{"compound": "4H-SiC (P63mc) with a substitutional Mn concentration of 3.0×10²¹/cm³ (6.25% of C lattice sites)", "system": "ordered neutral dopant array, h-type site with 4 silicon neighbours, undoped r2SCAN cell, mirror (m) site symmetry, no spin-orbit coupling", "method": "TASK on r2SCAN geometries", "remark": "not checked against measurements; another form is close in energy, and other methods may prefer it", "calculated average energy above EV of the second-lowest majority-spin defect band in the gap [eV]": 0.50, "calculated E_min − E_VBM of the second-lowest majority-spin impurity band in the gap [eV]": 0.35, "calculated upper edge of the second-lowest majority-channel impurity band within the gap, above the valence-band edge [eV]": 0.66, "fractional occupancy of the second-lowest impurity band in the band gap, majority spin [%]": 100, "second-lowest majority-spin in-gap impurity-band weight on Mn [%]": 68, "neighbor-atom character around Mn of the second-lowest in-gap impurity band in the majority-spin channel [%]": 10}
{"compound": "Bi-doped 4H-SiC (P6₃mc, 0.781% of C sites substituted, 3.8×10²⁰ cm⁻³)", "system": "r2SCAN cell dimensions of the dopant-free crystal, periodic neutral dopants, h site 4-fold coordinated by Si, local point group 3m, spin-orbit effects excluded", "method": "TASK on r2SCAN geometries", "remark": "not checked against measurements; another form is close in energy, and other methods may prefer it; its carriers are neither clearly free nor bound", "calculated average energy above EV of the second-lowest majority-spin defect band in the gap [eV]": 0.53, "calculated E_min − E_VBM of the second-lowest majority-spin impurity band in the gap [eV]": 0.36, "calculated upper edge of the second-lowest majority-channel impurity band within the gap, above the valence-band edge [eV]": 0.65, "fractional occupancy of the second-lowest impurity band in the band gap, majority spin [%]": 100, "second-lowest majority-spin in-gap impurity-band weight on Bi [%]": 27, "neighbor-atom character around Bi of the second-lowest in-gap impurity band in the majority-spin channel [%]": 12}
{"compound": "O-doped 4H-SiC (P6₃mc, 1.56% of Si sites substituted, 7.6×10²⁰ cm⁻³)", "system": "ordered neutral dopant array, h-type site with 4 carbon neighbours, undoped r2SCAN cell, mirror (m) site symmetry, no spin-orbit coupling", "method": "LAK on r2SCAN geometries", "remark": "not checked against measurements; another form is close in energy, and other methods may prefer it", "calculated average energy above EV of the second-lowest majority-spin defect band in the gap [eV]": 0.49, "calculated E_min − E_VBM of the second-lowest majority-spin impurity band in the gap [eV]": 0.43, "calculated upper edge of the second-lowest majority-channel impurity band within the gap, above the valence-band edge [eV]": 0.60, "fractional occupancy of the second-lowest impurity band in the band gap, majority spin [%]": 100, "second-lowest majority-spin in-gap impurity-band weight on O [%]": 23, "neighbor-atom character around O of the second-lowest in-gap impurity band in the majority-spin channel [%]": 43}
{"compound": "Mn-doped SiGe (F-43m, 7.3×10²⁰ cm⁻³, 3.12% of Ge sites substituted)", "system": "neutral dopants arranged periodically in an ordered alloy, fixed undoped r2SCAN cell, without spin-orbit interaction", "method": "LAK on r2SCAN geometries", "remark": "not checked against measurements; its carriers are neither clearly free nor bound; the valence band edge is ill-defined", "calculated average energy above EV of the second-lowest majority-spin defect band in the gap [eV]": 0.39, "calculated E_min − E_VBM of the second-lowest majority-spin impurity band in the gap [eV]": 0.18, "calculated upper edge of the second-lowest majority-channel impurity band within the gap, above the valence-band edge [eV]": 0.65, "fractional occupancy of the second-lowest impurity band in the band gap, majority spin [%]": 5, "second-lowest majority-spin in-gap impurity-band weight on Mn [%]": 26, "neighbor-atom character around Mn of the second-lowest in-gap impurity band in the majority-spin channel [%]": 23}
{"compound": "AlSb (F-43m) with O on 6.25% of the Sb sites (1.1×10²¹ cm⁻³)", "system": "periodic array of neutral dopants, at the undoped r2SCAN+rVV10 lattice, site symmetry 3m, no spin-orbit coupling", "method": "HSE06 on r2SCAN geometries", "remark": "not checked against measurements", "calculated average energy above EV of the second-lowest majority-spin defect band in the gap [eV]": 1.67, "calculated E_min − E_VBM of the second-lowest majority-spin impurity band in the gap [eV]": 1.57, "calculated upper edge of the second-lowest majority-channel impurity band within the gap, above the valence-band edge [eV]": 1.82, "fractional occupancy of the second-lowest impurity band in the band gap, majority spin [%]": 0.0, "second-lowest majority-spin in-gap impurity-band weight on O [%]": 4, "neighbor-atom character around O of the second-lowest in-gap impurity band in the majority-spin channel [%]": 29}
{"compound": "beta-Ga₂O₃ (C2/m) containing 1.6×10²¹ selenium atoms per cubic centimeter in place of 4.17% of its gallium atoms", "system": "ordered array of neutral impurities, 4 nearest-neighbor O, pure host's r2SCAN lattice, local symmetry Cs, spin-orbit coupling neglected", "method": "LAK on r2SCAN geometries", "remark": "not checked against measurements; another form is close in energy, and other methods may prefer it", "calculated average energy above EV of the second-lowest majority-spin defect band in the gap [eV]": 1.76, "calculated E_min − E_VBM of the second-lowest majority-spin impurity band in the gap [eV]": 1.72, "calculated upper edge of the second-lowest majority-channel impurity band within the gap, above the valence-band edge [eV]": 1.79, "fractional occupancy of the second-lowest impurity band in the band gap, majority spin [%]": 100, "second-lowest majority-spin in-gap impurity-band weight on Se [%]": 45, "neighbor-atom character around Se of the second-lowest in-gap impurity band in the majority-spin channel [%]": 40}
{"compound": "MgZnO₂, Pmc2₁ phase, with 12.5% of Zn replaced by W (2.6 × 10^21 cm^-3)", "system": "ordered alloy, periodic neutral dopants, undoped r2SCAN lattice parameters, site sym. m, w/o SOC", "method": "HSE06 on r2SCAN geometries", "remark": "not checked against measurements; the host is distorted throughout the cell; another form is close in energy, and other methods may prefer it; the valence band edge is ill-defined", "calculated average energy above EV of the second-lowest majority-spin defect band in the gap [eV]": 2.87, "calculated E_min − E_VBM of the second-lowest majority-spin impurity band in the gap [eV]": 2.81, "calculated upper edge of the second-lowest majority-channel impurity band within the gap, above the valence-band edge [eV]": 2.92, "fractional occupancy of the second-lowest impurity band in the band gap, majority spin [%]": 100, "second-lowest majority-spin in-gap impurity-band weight on W [%]": 72, "neighbor-atom character around W of the second-lowest in-gap impurity band in the majority-spin channel [%]": 15}